Simulation summary

CsRbNiCl5 (Imm2) | hybrid DFT (HSE06) | magnetic moment per atom 0.12 Bohr magnetons per atom